Calculated properties

Within HSE06+D3(BJ), a neutral Te antisite on the Se site (site 2 of 5) in In<sub>4</sub>Ga<sub>4</sub>Se<sub>5</sub>Te<sub>3</sub> in #6 (supercell of 32 atoms) is found to have a computed maximum gap around the Fermi energy of 1.198 eV and a computed gap between the highest occupied and lowest unoccupied levels of 1.198 eV.